DFT results

EAM (force field) run on Pt8Pd (#139) finished: volume per atom = 15.0 A^3/atom